Computed values

Formula & System & Theory & Transition-state interatomic distance of the N–C bond broken in the reaction [Å] & Lower bound on ν‡ (imaginary mode, absolute value) [cm-1] \\
\hline
bare Mo(110) facet & reaction NMe2* → NMe* + CH3* (ligand's decomposition on a metal; following HNMe2 → NMe2* + H), 1.12 nm² slab cell & r²SCAN+rVV10 & 1.96 & 625 \\